DFT results

- Mg3SeTe2 (P-3m1): PET-OMAD-S (machine-learned potential) minimum optical phonon frequency ω_min at the Γ point (imaginary modes negative) 63.95 cm⁻¹
- MgSn3C4N8 (R-3m): PET-MAD-S 1.6 (machine-learned potential) minimum optical phonon frequency ω_min at the Γ point (imaginary modes negative) -167.1 cm⁻¹
- MgCo2F6 (P-31m): CHGNet 0.3.0 (machine-learned potential) (remark: doubtful: it relaxed to a cell whose proportions differ from the given one's by over 8%) minimum optical phonon frequency ω_min at the Γ point (imaginary modes negative) 75.05 cm⁻¹
- ordered Ba0.25Sr0.25Ca0.5ZnSi (C2/m): PET-MAD-S 1.6 (machine-learned potential) minimum optical phonon frequency ω_min at the Γ point (imaginary modes negative) 84.88 cm⁻¹